DFT results

Compound & Space group & Case & Functional & Result & expt. \\
\hline
As6Ga5In3P2 & P1 & point defect Zn(In) (site 3 of 3), 1 out of 6 & r2SCAN & cell length a 4.017 Å; lattice parameter b 9.149 Å; c 10.78 Å; mean dopant–neighbour distance over the 4 closest atoms 2.425 Å; change in average atomic volume -1.806 % & - \\
N3Y4 & I4/mmm & - & r2SCAN & cell length a 4.917 Å; c 9.833 Å; density 5.556 g/cm^3; mean distance to the closest neighbouring atom 2.413 Å; average distance between N and its 6 nearest neighbours 2.448 Å & - \\
calcium nickel nitride & P42/mmc & point defect Co(Ni), 1 out of 8 & r2SCAN & cell length a 3.531 Å; c 7.027 Å; mean dopant–neighbour distance over the 2 closest atoms 1.750 Å; change in average atomic volume 0.237 % & - \\
β-selenium(IV) oxide & - & point defect H(O) (site 3 of 3), 1 out of 16 & r2SCAN+D3(BJ) & cell length a 5.096 Å; lattice parameter b 4.506 Å; c 7.470 Å; mean dopant–neighbour distance over the 2 closest atoms 1.814 Å; change in average atomic volume 0.864 % & - \\
Al5Cu & P4/mmm & point defect Zn(Al) (site 1 of 3), 1 out of 20 & r2SCAN & cell length a 2.797 Å; c 11.51 Å; mean dopant–neighbour distance over the 12 closest atoms 2.821 Å; change in average atomic volume -0.412 % & - \\
Te6V2Zr & - & point defect P(Te) (next to 2 V and 1 Zr) in a sheet, 1 out of 18 & r2SCAN & cell length a 3.772 Å; lattice parameter b 19.46 Å; z_max − z_min of the atomic positions 3.644 Å; mean dopant–neighbour distance over the 3 closest atoms 2.396 Å; per-atom area change ΔA/A_0 -1.213 % & - \\
Ba3Ga4Si2 & C2/m & - & r2SCAN & cell length a 12.70 Å; lattice parameter b 4.305 Å; c 9.048 Å & - \\
Ga2In2P3Sb & P3m1 & point defect Ge(P) (site 1 of 3), 1 out of 12 & r2SCAN & cell length a 4.093 Å; c 13.87 Å; mean dopant–neighbour distance over the 4 closest atoms 2.487 Å; change in average atomic volume 0.309 % & - \\
AgAl4Cu3La2 & P-4m2 & - & r2SCAN & cell length a 4.316 Å; c 10.37 Å & - \\
H4IN & P4/nmm & - & HSE06+D3 & cell length a 6.123 Å; density 2.906 g/cm^3; mean distance to the closest neighbouring atom 1.294 Å; average distance between I and its 4 nearest neighbours 2.602 Å & a = 4.315 Å (tetragonal CsCl type, below -42 C); H4IN (Fm-3m): density 2.51 g/cm³ (298 K) \\
AlInPSb & P3m1 & - & HSE06 & cell length a 4.241 Å; c 14.02 Å; density 4.477 g/cm^3; mean distance to the closest neighbouring atom 2.540 Å; minimum nearest-neighbour distance 2.376 Å & - \\
Ca2CuO3 & Immm & Se substituting for Cu, 1 in 5 & r2SCAN & cell length a 3.262 Å; lattice parameter b 3.811 Å; c 12.18 Å; mean dopant–neighbour distance over the 4 closest atoms 2.025 Å; change in average atomic volume 1.810 % & - \\
triiron aluminide & Fm-3m & point defect Ga(Al), 1 out of 8 & r2SCAN & cell length a 5.783 Å; mean dopant–neighbour distance over the 8 closest atoms 2.500 Å; change in average atomic volume 0.035 % & - \\
Y2AuZn & P4/mmm & Pd substituting for Au, 1 in 8 & r2SCAN & cell length a 3.588 Å; c 7.045 Å; mean dopant–neighbour distance over the 8 closest atoms 3.066 Å; change in average atomic volume -0.431 % & - \\
monoclinic zirconium oxide & P21/c & point defect Cd(Zr), 1 out of 8 & r2SCAN & cell length a 5.194 Å; lattice parameter b 5.255 Å; c 5.334 Å; mean dopant–neighbour distance over the 7 closest atoms 2.282 Å; change in average atomic volume 1.453 % & - \\
CrHf2N3 & P-3m1 & point defect Al(Cr), 1 out of 8 & r2SCAN & cell length a 3.144 Å; c 14.93 Å; mean dopant–neighbour distance over the 6 closest atoms 2.084 Å; change in average atomic volume -0.140 % & - \\